With LDA, we obtain for 2H-NbS2 (P63/mmc) (+2% uniaxial strain along [11-20]) a density of states within about 0.2 eV of the Fermi energy of 0.932 states/eV per atom, an energy relative to the unstrained structure of 3.832 meV atom⁻¹ and a σ_uniaxial (tensile > 0) of 3.357 GPa. With MS2, we obtain for Rh3Ru (P4/mmm, #123) a density of states within about 0.2 eV of the Fermi energy of 1.164 states/eV per atom and a ⟨vF⟩ of 5.048 10⁵ m/s. With AM05, we obtain for Sc3P2Se (Immm) a density of states within about 0.2 eV of the Fermi energy of 0.286 states/eV per atom. Calculations on GaSn2 (C2/m) with HSE06 yield a density of states within about 0.2 eV of the Fermi energy of 0.431 states/eV per atom and a ⟨vF⟩ of 12.04 10⁵ m/s. Calculations on Cu3In2Zr2 (R-3m, #166) with BEEF-vdW yield a density of states within about 0.2 eV of the Fermi energy of 0.675 states/eV per atom. Calculations on ordered MgHf0.5Zr0.5Cu2 (P4/mmm, #123) with SCAN yield a density of states within about 0.2 eV of the Fermi energy of 0.431 states/eV per atom. Calculations on Cr4Ru (I4/m, #87) (biaxially strained by +2% in the (001) plane) with MS-PBEl yield a density of states within about 0.2 eV of the Fermi energy of 1.111 states/eV per atom, an energy relative to the unstrained structure of 15.24 meV atom⁻¹ and a mean in-plane stress (negative in compression) of 9.898 GPa. Calculations on ordered Ta1.5Nb2.5Pt (Amm2, #38) (sheared by +2.4% between the [010] and [100] axes) with LDA yield a density of states within about 0.2 eV of the Fermi energy of 1.081 states/eV per atom. Calculations on CaSbSc (P4/nmm, #129) with HSE06 yield a density of states within about 0.2 eV of the Fermi energy of 0.363 states/eV per atom. Calculations on Al3CoNi2 (P4/mmm, #123) with r2SCAN yield a density of states within about 0.2 eV of the Fermi energy of 0.437 states/eV per atom. Calculations on CaF6InMn (P312, #149) with BLYP yield a density of states within about 0.2 eV of the Fermi energy of 0.431 states/eV per atom, a spin polarization P close to the Fermi level of 100 % and a largest local magnetic moment (spin contribution) of 3.727 Bohr magnetons. Calculations on Fe2MoNSc (P4/mmm, #123) with r2SCAN (remark: not the ground state) yield a density of states within about 0.2 eV of the Fermi energy of 0.512 states/eV per atom, a spin polarization P close to the Fermi level of -66.72 % and a largest local magnetic moment (spin contribution) of 2.369 Bohr magnetons. With PBEsol, we obtain for Sr2Zn3Al (P-6m2) a density of states within about 0.2 eV of the Fermi energy of 0.687 states/eV per atom, a GH of 23.53 GPa, a Young's modulus (Voigt–Reuss–Hill average) of 59.24 GPa, a C11 of 85.66 GPa, a C12 of 28.60 GPa and a C13 of 28.65 GPa. With PBEsol, we obtain for Au2Y3 (Cmmm, #65) a density of states within about 0.2 eV of the Fermi energy of 1.078 states/eV per atom, a GH of 19.68 GPa, a Young's modulus (Voigt–Reuss–Hill average) of 53.43 GPa, a free-carrier plasma energy averaged over all directions of 3.037 eV, an orientation-averaged ρλ product of 16.95 10⁻¹⁶ Ω m² and a VRH Poisson's ratio of 0.357. With MN15-L, we obtain for CCuNb2S2 (P3m1, #156) (under an applied pressure of 7.5 GPa) a density of states within about 0.2 eV of the Fermi energy of 0.243 states/eV per atom. With optB86b-vdW, we obtain for AlAu2Mg (P4/mmm, #123) a density of states within about 0.2 eV of the Fermi energy of 0.263 states/eV per atom and a ⟨vF⟩ of 12.22 10⁵ m/s.